Relaxed structures from a DFT study of C on Al's site in GaAl7N8 (Cm)

They can include metastable forms and reference structures, such as a clean host or a free molecule. Learned potentials proposed many of the starting structures, and made any amorphous part.

A periodic cell (Al27CGa4N32, charge -3), relaxed in r2SCAN with forces of up to 0.15 eV/Å left:
64
Lattice="-5.0094 -6.2314 -5.3961 5.0094 -6.2314 5.3961 -5.0098 -6.2314 5.3975" pbc="T T T"
Al -4.996 -7.752 -2.659
N -4.399 -9.363 -1.863
Al -2.528 -9.304 -1.809
Al -2.536 -6.193 -1.785
Al -2.505 -3.132 -1.782
N -4.345 -6.388 -1.68
N -6.875 -12.473 0.028
Al -4.94 -12.47 0.014
N -6.863 -9.294 -0.01
Ga -4.921 -9.31 -0.007
N -1.992 -9.205 -0.039
Al -4.996 -6.223 -0.004
N -1.965 -6.184 0.045
Ga -0.032 -6.208 0.024
Al -0.01 -3.153 0.033
Ga -0.138 -0.247 0.024
Al -0.071 -9.26 0.084
N -1.902 -3.127 0.058
C -0.093 -11.068 0.948
N -4.385 -10.921 0.871
Al -2.263 -10.874 0.911
Al -2.539 -7.732 0.936
Al -2.535 -4.658 0.942
N 0.616 -4.649 0.946
Al -7.199 -10.87 0.987
N -4.406 -7.732 0.991
N 0.589 -7.744 0.958
N 0.645 -1.698 0.966
N -6.902 -14.003 2.708
N -1.904 -14.027 2.709
Al -4.737 -10.905 2.728
N -2.322 -10.89 2.737
Al -5.029 -7.784 2.733
N -1.912 -7.767 2.731
Al 0.001 -7.806 2.746
N -1.929 -4.66 2.738
Al -0.025 -4.661 2.711
Al -5.026 -14.019 2.758
N -6.734 -10.899 2.79
Al -2.512 -15.56 3.639
N -4.383 -12.524 3.635
Al -2.47 -12.454 3.618
Al -2.51 -9.336 3.619
Al 2.431 -6.253 3.57
N -4.405 -6.238 3.619
Al -2.501 -6.223 3.649
N 0.548 -6.195 3.583
N -4.429 -15.577 3.666
N -4.429 -9.277 3.669
N 0.703 -9.162 3.691
N 2.908 -6.327 5.344
N -1.904 -12.459 5.435
Ga -0.002 -9.362 5.376
N -1.955 -9.346 5.427
Al -2.52 -14.028 6.314
Al -2.501 -10.906 6.317
Al -2.485 -7.785 6.328
Al 2.439 -7.82 6.329
N 0.59 -10.933 6.384
N 0.573 -7.769 6.394
N -3.96 -16.697 6.455
N -1.899 -14.013 8.093
N -1.913 -10.901 8.129
Al -0.014 -10.904 8.166

A periodic cell (Al27CGa4N32, charge -3, atomic moments summing to 1.2 μB), relaxed in r2SCAN with forces of up to 0.20 eV/Å left:
64
Lattice="-5.0094 -6.2314 -5.3961 5.0094 -6.2314 5.3961 -5.0098 -6.2314 5.3975" pbc="T T T"
Al -4.993 -7.72 -2.669
N -4.392 -9.35 -1.876
Al -2.52 -9.316 -1.803
Al -2.519 -6.189 -1.782
Al -2.494 -3.144 -1.785
N -4.329 -6.379 -1.674
N -6.878 -12.456 0.028
N -6.862 -9.286 -0.011
Ga -4.923 -9.311 -0.017
N -1.949 -9.26 -0.022
Al -0.026 -9.304 0.032
Al -4.984 -6.224 -0.006
Ga -0.026 -6.223 0.034
Al -0.015 -3.119 0.04
N -1.954 -6.204 0.056
N -1.902 -3.131 0.064
N -4.387 -10.923 0.852
Al -2.299 -10.912 0.947
Al -2.519 -7.759 0.938
N 0.606 -7.786 0.949
Al -2.53 -4.665 0.938
N 0.618 -4.636 0.939
N 0.618 -1.609 0.94
Al -7.201 -10.85 0.997
N -4.389 -7.742 0.982
C -0.145 -11.078 1.088
N -6.907 -14.01 2.712
N -1.901 -14.018 2.712
Al -4.669 -10.903 2.739
Al -5.027 -7.781 2.721
N -1.903 -7.774 2.733
Al 0.006 -7.826 2.74
N -1.919 -4.658 2.732
Al -0.021 -4.655 2.704
Al -5.033 -14.026 2.75
N -6.7 -10.906 2.793
N -2.48 -10.883 2.77
N -4.415 -15.59 3.64
Al -2.501 -15.562 3.631
Al -2.493 -12.465 3.634
Al -2.537 -9.314 3.639
Al 2.422 -6.258 3.564
N -4.388 -6.23 3.58
Al -2.489 -6.219 3.642
N 0.543 -6.198 3.567
N -4.397 -12.557 3.651
N -4.446 -9.244 3.684
N 0.713 -9.162 3.701
Ga 4.843 -6.387 5.342
N 2.892 -6.334 5.342
N -1.896 -12.454 5.437
Ga -0.002 -9.355 5.378
N -1.963 -9.33 5.437
Al 0.062 -6.239 5.402
Al -2.504 -14.021 6.314
Al -2.498 -10.898 6.315
Al -2.5 -7.761 6.329
Al 2.439 -7.829 6.331
N 0.594 -10.932 6.371
N 0.572 -7.762 6.394
N -3.966 -16.758 6.488
N -1.896 -14.012 8.09
N -1.912 -10.907 8.126
Al -0.013 -10.905 8.143

A periodic cell (Al27CGa4N32, charge -2, atomic moments summing to 0.6 μB), relaxed in r2SCAN with forces of up to 0.23 eV/Å left:
64
Lattice="-5.0094 -6.2314 -5.3961 5.0094 -6.2314 5.3961 -5.0098 -6.2314 5.3975" pbc="T T T"
Al -4.998 -7.751 -2.656
N -4.392 -9.361 -1.855
Al -2.518 -9.321 -1.808
Al -2.539 -6.201 -1.777
Al -2.501 -3.126 -1.773
N -4.35 -6.377 -1.695
N -6.891 -12.457 0.035
N -6.887 -9.296 -0.004
Ga -4.94 -9.304 -0.012
N -1.949 -9.274 -0.014
Al -0.054 -9.213 0.025
Al -4.988 -6.217 -0.013
N -1.953 -6.206 0.047
Ga -0.02 -6.202 0.025
Al -0.002 -3.143 0.035
Ga -0.174 -0.238 -0.032
N -1.893 -3.126 0.057
N -4.411 -10.924 0.884
Al -2.406 -10.905 0.921
Al -2.524 -7.753 0.942
Al -2.524 -4.663 0.938
N 0.623 -4.641 0.95
Al -7.177 -10.86 0.989
N 0.609 -7.758 0.954
N -4.394 -7.74 0.979
N 0.627 -1.644 0.954
C -0.08 -11.08 1.055
N 1.018 -10.506 1.115
N -6.902 -14.009 2.718
Al -5.024 -14.012 2.746
N -1.904 -14.025 2.71
Al -4.791 -10.903 2.746
N -2.269 -10.888 2.727
Al -5.019 -7.787 2.725
N -1.91 -7.768 2.733
Al 0.001 -7.807 2.748
N -1.925 -4.659 2.737
Al -0.023 -4.66 2.711
N -6.754 -10.902 2.789
Al -2.504 -15.559 3.626
N -4.38 -12.516 3.629
Al -2.463 -12.448 3.616
Al -2.503 -9.339 3.619
Al 2.429 -6.252 3.564
N -4.402 -6.225 3.617
Al -2.493 -6.22 3.644
N 0.547 -6.195 3.585
N -4.422 -15.581 3.658
N -4.424 -9.282 3.665
N 0.709 -9.165 3.681
N -1.896 -12.452 5.431
Ga 0.001 -9.363 5.368
N -1.957 -9.336 5.428
N 2.908 -6.315 5.351
Al 0.05 -6.249 5.405
Al -2.497 -14.005 6.316
Al -2.493 -10.9 6.315
Al -2.49 -7.778 6.332
Al 2.438 -7.83 6.332
N 0.601 -10.933 6.374
N 0.573 -7.765 6.387
N -1.889 -14.01 8.096
N -1.908 -10.905 8.127
Al -0.013 -10.902 8.143

A periodic cell (Al27CGa4N32, charge -2, atomic moments summing to 0.6 μB), relaxed in r2SCAN with forces of up to 0.40 eV/Å left:
64
Lattice="-5.0094 -6.2314 -5.3961 5.0094 -6.2314 5.3961 -5.0098 -6.2314 5.3975" pbc="T T T"
Al -4.999 -7.777 -2.631
N -4.401 -9.395 -1.835
Al -2.514 -9.343 -1.788
Al -2.529 -6.228 -1.788
Al -2.377 -3.168 -1.81
N -4.341 -6.407 -1.672
N -6.931 -12.464 0.032
N -1.955 -12.441 0.042
N -6.963 -9.323 0.032
Ga -5.019 -9.327 0.002
N -1.944 -9.328 0.011
Al -4.985 -6.243 -0.002
N -1.96 -6.217 0.046
Ga -0.025 -6.194 -0.011
N -1.923 -3.109 0.039
Al -0.019 -3.078 0.053
Ga 0.006 -12.384 0.16
Al -0.031 -9.284 0.165
N -4.464 -10.955 0.832
Al -2.563 -10.879 0.926
Al -2.535 -7.778 0.936
N 0.668 -7.699 0.892
Al -2.521 -4.668 0.939
N 0.611 -4.613 0.933
Al -7.399 -10.895 1.003
N -4.417 -7.763 1.003
N 0.61 -1.572 0.971
N 0.732 -10.778 1.114
C 0.054 -9.986 2.19
Al -0.034 -7.898 2.61
Al -5.027 -14.069 2.717
N -6.906 -14.046 2.701
N -1.913 -14.039 2.729
Al -4.741 -10.925 2.722
N -2.509 -10.908 2.729
N -1.935 -7.765 2.736
N -1.912 -4.668 2.736
Al -0.006 -4.708 2.716
N -6.751 -10.94 2.75
Al -5.016 -7.746 2.776
N 0.748 -9.447 3.425
Al -2.54 -15.578 3.639
N -4.426 -12.568 3.597
Al -2.517 -12.474 3.621
Al -2.567 -9.333 3.6
N 0.571 -6.297 3.58
Al -2.51 -6.218 3.639
Al 2.478 -6.244 3.62
N -4.444 -15.598 3.676
N -4.48 -9.267 3.682
N -4.405 -6.183 3.666
Ga 0.011 -9.428 5.295
N -1.887 -12.447 5.416
N -1.944 -9.344 5.387
Al -0.019 -6.269 5.377
Al -2.483 -13.98 6.324
Al -2.499 -10.904 6.302
Al -2.506 -7.792 6.323
N 0.598 -7.813 6.289
Al 2.494 -7.786 6.335
N 0.601 -10.944 6.364
N -1.889 -14.002 8.126
N -1.921 -10.915 8.115
Al -0.019 -10.895 8.151

A periodic cell (Al55CGa8N64, charge -3), relaxed in r2SCAN with forces of up to 0.11 eV/Å left:
128
Lattice="-10.0192 -6.2314 0.0014 10.0192 -6.2314 -0.0014 -0.0004 -6.2314 10.7936" pbc="T T T"
N -6.881 -6.244 0.006
Ga -0.119 -0.26 0.013
Al -0.072 -9.255 0.065
N 5.673 -4.705 0.83
C -0.124 -11.077 0.938
Al -2.25 -10.882 0.875
Al -7.48 -7.808 0.916
Al -2.519 -7.752 0.905
Al 2.501 -7.802 0.901
N 5.625 -7.769 0.93
Al 7.497 -7.817 0.907
N -4.401 -7.741 0.925
N 0.602 -7.728 0.922
N -4.393 -4.704 0.922
Al -2.497 -4.665 0.904
N 0.661 -4.658 0.924
Al 2.578 -4.688 0.916
N 0.667 -1.731 0.937
Al 2.746 -10.886 0.953
N 1.009 -10.452 1.039
Al -4.751 -10.912 2.667
N -2.297 -10.9 2.698
Al -9.971 -7.786 2.721
N -6.874 -7.786 2.694
Al -4.997 -7.778 2.708
N -1.883 -7.771 2.685
Al 0.034 -7.791 2.723
N 3.132 -7.801 2.68
Al 5.01 -7.806 2.702
N 8.15 -7.813 2.677
Al -4.951 -4.677 2.736
N -1.879 -4.669 2.69
Al 0.034 -4.676 2.696
N 3.212 -4.686 2.693
N 3.21 -10.915 2.759
Al -2.451 -12.459 3.571
Al 2.457 -12.462 3.59
Al -7.45 -9.364 3.578
Al 2.479 -9.358 3.592
N -4.423 -9.292 3.623
Al -2.488 -9.348 3.574
N 5.65 -9.349 3.602
Al 7.546 -9.339 3.585
N 5.635 -6.3 3.582
N -4.334 -6.233 3.566
Al -2.449 -6.235 3.595
N 0.619 -6.19 3.605
Al 2.534 -6.231 3.57
N 0.66 -3.159 3.564
N 0.666 -12.637 3.681
N 0.694 -9.168 3.655
Al 0.027 -12.468 5.348
Ga 0.009 -9.364 5.34
N -1.893 -12.468 5.393
N 3.088 -12.466 5.404
N -6.911 -9.355 5.409
N 3.143 -9.352 5.41
Ga -9.983 -9.342 5.394
Al -5.003 -9.344 5.387
N -1.956 -9.348 5.392
Al 5.032 -9.348 5.39
N 8.088 -9.349 5.389
Ga -4.999 -6.234 5.386
N -1.877 -6.231 5.399
Al 0.041 -6.24 5.402
N 3.048 -6.237 5.398
Ga 5.005 -6.242 5.378
Al -2.483 -14.008 6.282
Al 2.497 -14.02 6.289
Al -7.517 -10.908 6.309
N -4.396 -10.877 6.314
Al -2.491 -10.913 6.27
N 0.624 -10.946 6.314
Al 2.51 -10.906 6.282
N 5.651 -10.874 6.308
Al 7.544 -10.907 6.295
N -4.382 -7.824 6.314
Al -2.485 -7.798 6.282
Al 2.495 -7.807 6.29
N 5.638 -7.823 6.317
N 0.616 -13.998 6.356
N 0.616 -7.754 6.352
N 0.613 -4.709 6.36
N -1.896 -14.004 8.072
Al 0.004 -14.028 8.11
N 3.106 -14.04 8.089
N -6.912 -10.909 8.109
Al -5.008 -10.907 8.087
N -1.891 -10.913 8.076
Al 0.012 -10.916 8.068
N 3.107 -10.906 8.086
Al 5.002 -10.903 8.073
N 8.111 -10.907 8.099
Al -5.018 -7.802 8.075
N -1.894 -7.796 8.072
Al 0.004 -7.795 8.095
N 3.106 -7.787 8.097
Al 5.002 -7.788 8.079
Al -0.006 -17.143 8.15
N 0.629 -12.46 8.949
N 5.57 -12.474 8.942
Al 7.466 -12.484 8.947
N -4.358 -9.352 8.929
N 5.615 -9.341 8.914
Al -2.516 -15.551 8.964
N 0.584 -15.574 9.037
Al 2.488 -15.582 9.009
Al -7.515 -12.467 9.018
N -4.41 -12.463 8.981
Al -2.504 -12.461 8.975
Al 2.531 -12.47 8.992
Al -2.466 -9.352 8.974
N 0.594 -9.365 8.986
Al 2.505 -9.353 8.987
N 0.612 -6.256 8.994
N -1.981 -15.437 10.717
N 7.943 -12.575 10.703
Ga -4.971 -15.592 10.782
N 3.146 -15.553 10.761
Al -4.983 -12.472 10.785
N 3.13 -12.478 10.78
Al 5.055 -12.458 10.779
N -1.963 -12.427 10.775
Ga -0.002 -12.432 10.786
N -1.893 -9.369 10.782
Al 0.026 -9.41 10.792
N 3.083 -9.353 10.772
Ga -4.963 -9.326 10.767

A periodic cell (Al55CGa8N64, charge -2, atomic moments summing to 0.6 μB), relaxed in r2SCAN with forces of up to 0.18 eV/Å left:
128
Lattice="-10.0192 -6.2314 0.0014 10.0192 -6.2314 -0.0014 -0.0004 -6.2314 10.7936" pbc="T T T"
N 3.1 -9.338 0.003
N -6.896 -6.215 0.003
N 8.091 -6.196 0.012
Al 0.033 -3.084 0
Ga 0.019 -12.39 0.124
Al -0.028 -9.286 0.143
N 0.683 -7.691 0.837
N 5.579 -4.688 0.829
Al -2.536 -10.87 0.919
Al -7.508 -7.77 0.918
Al -2.507 -7.78 0.902
Al 2.541 -7.757 0.881
Al 7.553 -7.767 0.918
N -4.396 -7.74 0.916
N 5.656 -7.739 0.914
N -4.365 -4.697 0.916
Al -2.473 -4.656 0.901
Al 2.568 -4.665 0.92
N 0.652 -4.603 0.913
N 0.624 -1.574 0.935
Al 2.585 -10.894 0.951
N 0.726 -10.779 1.066
C 0.038 -9.978 2.155
Al -0.014 -7.889 2.574
Al -4.751 -10.921 2.708
N -2.477 -10.926 2.717
N 3.194 -10.947 2.714
Al -9.98 -7.793 2.745
N -6.892 -7.788 2.689
Al -5.015 -7.771 2.704
N -1.91 -7.775 2.69
N 3.142 -7.813 2.671
Al 5.028 -7.812 2.696
N 8.141 -7.813 2.702
Al -4.957 -4.693 2.708
N -1.871 -4.676 2.691
Al 0.039 -4.713 2.691
N 3.199 -4.694 2.696
N 0.727 -9.441 3.405
Al -2.495 -12.486 3.608
Al 2.45 -12.479 3.599
Al -7.452 -9.371 3.581
Al 2.59 -9.391 3.557
N 5.636 -9.367 3.594
Al 7.541 -9.354 3.588
N -4.465 -9.274 3.638
Al -2.55 -9.342 3.568
N 0.61 -6.296 3.558
N 5.598 -6.328 3.615
N -4.347 -6.233 3.565
Al -2.46 -6.234 3.591
Al 2.535 -6.243 3.561
N 0.656 -3.183 3.558
N 0.653 -12.642 3.703
Ga 0.014 -9.432 5.266
N -1.899 -12.476 5.415
Al 0.021 -12.497 5.373
N 3.091 -12.472 5.406
Ga -9.989 -9.355 5.391
N -6.921 -9.352 5.415
N -1.933 -9.353 5.362
N 3.129 -9.354 5.381
Al 5.041 -9.353 5.39
N 8.083 -9.353 5.395
Al -5.02 -9.336 5.404
Al 0.034 -6.261 5.363
Ga -4.992 -6.24 5.391
N -1.877 -6.235 5.393
N 3.036 -6.238 5.397
Ga 4.99 -6.247 5.405
Al -2.486 -14.021 6.305
Al 2.498 -14.024 6.303
Al -7.519 -10.908 6.306
N -4.396 -10.871 6.316
Al -2.495 -10.912 6.274
N 0.631 -10.95 6.298
Al 2.521 -10.914 6.282
N 5.652 -10.876 6.316
Al 7.547 -10.914 6.299
N -4.366 -7.826 6.328
Al -2.469 -7.795 6.288
N 0.613 -7.812 6.275
Al 2.503 -7.808 6.282
N 5.633 -7.832 6.329
N 0.61 -4.735 6.338
N 0.614 -14.02 6.373
Al 0.012 -17.125 8.133
N -1.896 -14.01 8.104
Al 0.006 -14.03 8.132
N 3.125 -14.026 8.102
N -6.906 -10.893 8.104
Al -5.003 -10.893 8.093
N -1.892 -10.897 8.079
Al 0.01 -10.892 8.06
N 3.128 -10.892 8.083
Al 5.03 -10.901 8.089
N 8.13 -10.9 8.098
Al -4.991 -7.788 8.093
N -1.874 -7.775 8.091
Al 0.024 -7.777 8.087
N 3.104 -7.781 8.087
Al 5.01 -7.786 8.089
N 0.635 -12.435 8.921
N 5.633 -9.335 8.937
Al -2.487 -15.569 8.992
Al 2.489 -15.572 9.014
Al -7.499 -12.451 9.006
N -4.413 -12.455 8.986
Al -2.505 -12.451 8.979
Al 2.529 -12.453 8.978
N 5.631 -12.465 8.976
Al 7.539 -12.453 8.998
N -4.36 -9.343 8.951
Al -2.463 -9.337 8.986
N 0.599 -9.341 8.979
Al 2.5 -9.342 8.98
N 0.626 -6.216 9.012
N 0.586 -15.577 9.06
N -1.929 -15.556 10.778
Al -4.991 -12.451 10.791
Al 5.022 -12.453 10.77
N -1.945 -12.444 10.777
Ga 0.02 -12.391 10.754
N 3.132 -12.447 10.764
Ga -4.978 -9.331 10.79
N -1.88 -9.329 10.788
N 3.044 -9.32 10.775
Ga 4.992 -9.326 10.773

A periodic cell (Al27CGa4N32, charge -3), relaxed in r2SCAN with forces of up to 0.16 eV/Å left:
64
Lattice="-5.0094 -6.2314 -5.3961 5.0094 -6.2314 5.3961 -5.0098 -6.2314 5.3975" pbc="T T T"
Al -5.086 -7.753 -2.799
N -3.978 -6.339 -2.267
N -4.402 -9.283 -1.876
Al -2.219 -6.174 -1.864
Al -2.501 -9.288 -1.799
Al -2.516 -3.134 -1.818
N -6.92 -12.461 0.005
Al -5.025 -12.437 -0.017
Ga 0 -12.417 0.027
Al -0.009 -9.354 0.045
N -6.969 -9.298 -0.002
Ga -5.034 -9.284 -0.03
N -1.928 -9.302 -0.002
N -1.948 -6.2 0.009
N -1.917 -3.13 -0.006
Al -0.037 -3.111 -0.035
N 0.677 -10.857 0.733
N -4.407 -10.891 0.817
N 0.58 -1.615 0.841
Al -7.538 -10.888 0.928
Al -2.501 -10.882 0.897
Al -2.517 -7.755 0.91
N -4.417 -7.704 0.937
Al -2.518 -4.649 0.923
N 0.562 -4.605 0.935
N 0.571 -7.816 0.954
N -1.987 -14.124 2.62
N -6.814 -14.042 2.675
Al -4.936 -14.011 2.696
Al -4.763 -10.883 2.678
N -2.293 -10.874 2.686
N -6.74 -10.838 2.661
Al -5.031 -7.775 2.723
N -1.92 -7.763 2.71
Al -0.012 -7.81 2.735
N -1.915 -4.67 2.725
Al -0.025 -4.631 2.713
N -4.411 -6.22 3.539
Al -2.555 -15.584 3.608
N -4.434 -15.544 3.629
N -4.376 -12.49 3.597
Al -2.228 -12.46 3.593
N -4.425 -9.281 3.615
Al -2.511 -9.34 3.596
Al -2.522 -6.221 3.614
N 0.568 -6.182 3.574
Al 2.466 -6.223 3.595
N 0.691 -9.185 3.651
C -0.084 -12.312 3.765
Ga -4.973 -12.46 5.409
N -1.978 -9.337 5.416
Ga -0.01 -9.339 5.351
N 3.038 -6.227 5.382
N -2.036 -12.442 5.554
Al -0.146 -12.328 5.647
Al -2.562 -14.023 6.349
Al -2.571 -10.859 6.342
Al -2.528 -7.766 6.321
Al 2.458 -7.798 6.253
N 0.592 -7.711 6.307
N 0.612 -10.841 6.445
N -1.903 -13.997 8.111
N -1.929 -10.875 8.134
Al -0.024 -10.855 8.184

A periodic cell (Al55CGa8N64, charge -3), relaxed in r2SCAN:
128
Lattice="-10.0192 -6.2314 0.0014 10.0192 -6.2314 -0.0014 -0.0004 -6.2314 10.7936" pbc="T T T"
Ga 0.01 -12.432 0.009
Al 0.026 -9.377 0.015
Ga -5.007 -9.348 0.004
N -6.881 -6.243 0.007
Al -4.993 -6.24 0.01
Ga 0.025 -6.245 0.019
N 0.683 -10.876 0.718
N 0.604 -1.631 0.828
Al -2.469 -10.916 0.916
Al 2.466 -10.906 0.914
Al -7.526 -7.776 0.919
N -4.343 -7.761 0.91
Al -2.455 -7.814 0.912
N 0.637 -7.823 0.919
Al 2.531 -7.794 0.914
N 5.617 -7.761 0.897
Al 7.5 -7.813 0.865
N -4.35 -4.71 0.902
Al -2.469 -4.679 0.898
Al 2.559 -4.672 0.927
N 5.619 -4.712 0.859
N 0.643 -4.64 0.915
N 8.068 -7.919 2.607
Al -0.049 -1.549 2.588
Al -4.766 -10.936 2.72
N -2.252 -10.903 2.695
N 3.222 -10.852 2.662
N -6.79 -7.815 2.667
Al -4.93 -7.814 2.691
N -1.87 -7.792 2.705
Al 0.049 -7.822 2.722
N 3.164 -7.779 2.686
Al 5.061 -7.788 2.708
Al -4.945 -4.652 2.68
N -1.873 -4.692 2.695
Al 0.035 -4.654 2.697
N 3.204 -4.677 2.703
N 1.017 -12.593 3.124
Al 2.755 -12.432 3.53
N 0.652 -3.081 3.523
Al -2.209 -12.491 3.593
Al -2.464 -9.374 3.6
N 5.631 -9.363 3.611
Al 7.514 -9.371 3.579
Al -7.447 -9.34 3.565
N -4.395 -9.31 3.644
Al 2.512 -9.342 3.587
N 5.694 -6.302 3.6
N -4.356 -6.225 3.555
Al -2.45 -6.246 3.59
N 0.625 -6.188 3.583
Al 2.545 -6.226 3.577
C -0.096 -12.317 3.749
N 0.72 -9.191 3.656
Ga 0.021 -9.359 5.348
Ga 0.014 -15.522 5.359
N 3.093 -12.438 5.389
N -1.949 -9.355 5.423
N 3.14 -9.35 5.411
Al 5.021 -9.353 5.396
N -6.925 -9.321 5.4
Al -5.016 -9.329 5.397
N 8.073 -9.336 5.39
Ga -4.968 -6.225 5.403
N -1.879 -6.23 5.397
Al 0.045 -6.227 5.383
N 3.058 -6.226 5.401
Ga 5.033 -6.245 5.378
N -2.025 -12.464 5.555
Al -0.142 -12.326 5.627
Al -2.544 -14.035 6.338
Al 2.492 -13.988 6.282
N 0.6 -13.929 6.323
Al -7.511 -10.891 6.295
N -4.446 -10.853 6.336
Al -2.564 -10.884 6.33
Al 2.518 -10.883 6.305
N 5.658 -10.87 6.325
Al 7.552 -10.903 6.297
N -4.377 -7.815 6.327
Al -2.475 -7.791 6.299
Al 2.501 -7.794 6.293
N 5.598 -7.844 6.345
N 0.615 -7.739 6.338
N 0.612 -4.668 6.302
N 0.648 -10.864 6.433
N -1.902 -14.026 8.119
Al -0.004 -14.008 8.103
N 3.109 -14.015 8.082
Al -10 -10.896 8.098
N -6.924 -10.897 8.103
Al -5.032 -10.903 8.106
N -1.908 -10.903 8.118
Al -0.006 -10.876 8.15
N 3.134 -10.897 8.104
Al 5.029 -10.899 8.099
N 8.13 -10.907 8.093
Al -5.01 -7.788 8.091
N -1.898 -7.79 8.097
Al 0.008 -7.782 8.091
N 3.107 -7.787 8.103
Al 4.998 -7.793 8.107
N -4.391 -9.346 8.948
N 0.62 -6.237 8.918
Al -2.477 -15.584 9.01
Al 2.482 -15.571 8.997
N 0.591 -15.545 8.959
Al -7.519 -12.458 9.013
N -4.415 -12.461 8.994
Al -2.51 -12.466 8.998
N 0.625 -12.451 8.964
Al 2.523 -12.456 8.991
N 5.609 -12.467 8.977
Al 7.519 -12.465 8.987
Al -2.498 -9.346 8.988
N 0.602 -9.337 8.996
Al 2.501 -9.341 8.995
N 5.644 -9.344 8.954
N -1.888 -15.583 10.785
N 3.077 -15.569 10.778
N -1.932 -12.474 10.791
N 3.108 -12.464 10.783
Al 5.013 -12.464 10.781
N 8.058 -12.484 10.77
Ga -5.016 -9.354 10.791
N -1.9 -9.372 10.763
Al 0.004 -9.364 10.769
N 3.062 -9.339 10.788

A periodic cell (Al27CGa4N32, charge -3), relaxed in r2SCAN with forces of up to 0.38 eV/Å left:
64
Lattice="-5.0094 -6.2314 -5.3961 5.0094 -6.2314 5.3961 -5.0098 -6.2314 5.3975" pbc="T T T"
Ga -5.012 -6.261 -5.357
Al -4.99 -7.76 -2.616
N -4.401 -9.398 -1.817
Al -2.521 -9.364 -1.757
Al -7.517 -9.358 -1.746
Al -2.518 -6.24 -1.746
Al -2.463 -3.154 -1.653
N -4.324 -6.412 -1.635
Al -4.999 -12.488 0.038
Ga -4.994 -9.362 0.032
N -6.951 -9.339 0.044
N -1.911 -9.336 0.028
Al 0 -9.288 0.008
Al -4.986 -6.251 0.027
N -6.915 -12.473 0.056
N -1.964 -6.232 0.091
Ga -0.037 -6.234 0.084
Al 0.031 -3.104 0.083
N -1.858 -3.132 0.151
N 0.712 -10.856 0.812
N -4.423 -10.954 0.866
N 0.639 -7.804 0.949
Al -7.42 -10.899 1.008
N -4.424 -7.788 1.013
Al -2.538 -7.798 0.965
Al -2.515 -4.689 0.986
N 0.648 -4.645 0.974
N 0.638 -1.583 0.994
Al -2.361 -10.965 1.059
C -0.333 -10.779 1.826
N -0.34 -9.771 2.626
N -6.919 -14.061 2.733
Al -5.047 -14.063 2.743
Al -0.024 -7.944 2.714
N -1.938 -7.731 2.744
Al 0.005 -4.719 2.744
N -1.897 -14.039 2.776
N -2.736 -10.976 2.839
N -6.872 -10.902 2.797
Al -4.669 -10.919 2.779
Al -5.024 -7.807 2.782
N -1.896 -4.679 2.773
N -4.413 -15.607 3.619
Al -2.377 -9.388 3.595
N 0.571 -6.31 3.61
Al 2.465 -6.269 3.639
N -4.403 -6.227 3.589
N -4.499 -12.61 3.696
Al -2.582 -12.528 3.696
N -4.451 -9.254 3.729
Al -2.513 -6.231 3.657
Ga 0.191 -9.347 5.25
N -1.87 -9.35 5.424
N 3.055 -6.288 5.41
N -1.897 -12.486 5.469
Al -2.455 -10.899 6.321
Al -2.473 -7.816 6.336
Al -2.498 -14.031 6.361
N 0.615 -10.958 6.377
Al 2.5 -7.794 6.386
N 0.626 -7.737 6.41
N -1.912 -10.937 8.148
Al -0.014 -10.917 8.13
N -1.937 -14.055 8.162

A periodic cell (Al27CGa4N32, charge -3), relaxed in r2SCAN with forces of up to 0.15 eV/Å left:
64
Lattice="-5.0094 -6.2314 -5.3961 5.0094 -6.2314 5.3961 -5.0098 -6.2314 5.3975" pbc="T T T"
Ga -4.995 -6.231 -5.353
Al -5.046 -7.871 -2.852
N -4.159 -6.339 -2.462
N -4.39 -9.328 -1.865
Al -2.489 -9.326 -1.781
Al -2.38 -6.134 -1.843
Al -2.567 -3.228 -1.789
C -4.215 -5.595 -1.386
N -6.945 -9.338 0
Ga -5.016 -9.321 -0.014
N -1.912 -9.346 0.014
N -1.894 -6.273 0.037
Ga 0.024 -6.272 0.036
N -1.904 -3.154 0.022
Al 0.009 -9.369 0.052
N -4.377 -10.922 0.835
N 0.613 -1.683 0.813
Al -7.536 -10.932 0.925
Al -2.468 -10.92 0.931
Al -2.503 -7.797 0.92
N -4.407 -7.725 0.928
Al -2.552 -4.708 0.878
N 0.601 -4.653 0.934
N 0.617 -7.844 0.965
N -6.741 -10.867 2.639
N -6.857 -14.047 2.714
Al -4.992 -14.023 2.719
N -1.905 -14.046 2.712
Al -4.837 -10.903 2.667
N -2.191 -10.923 2.713
Al -5.022 -7.808 2.725
N -1.911 -7.791 2.713
Al -0.008 -7.819 2.737
N -1.909 -4.679 2.714
Al -0.016 -4.675 2.706
Al -2.533 -15.594 3.618
N -4.418 -15.538 3.637
N -4.393 -12.499 3.604
Al -2.477 -12.451 3.614
Al -2.475 -9.38 3.601
N -4.401 -9.329 3.597
N -4.398 -6.26 3.556
Al 2.482 -6.27 3.613
Al -2.51 -6.245 3.614
N 0.582 -6.207 3.588
N 0.653 -9.182 3.682
Al -5.027 -9.401 5.344
N -1.961 -9.365 5.433
Ga 0 -9.364 5.398
N -1.884 -6.263 5.401
N 3.054 -6.263 5.402
Al 0.01 -6.239 5.394
N -1.975 -12.476 5.477
Al -0.102 -12.336 5.607
N -4.321 -17.114 6.093
Al -2.529 -10.896 6.347
Al -2.51 -7.79 6.329
Al 2.491 -7.816 6.295
Al -2.518 -14.06 6.352
N 0.619 -7.733 6.356
N 0.589 -10.859 6.511
N -1.898 -14.044 8.123
N -1.92 -10.916 8.151
Al -0.013 -10.884 8.229
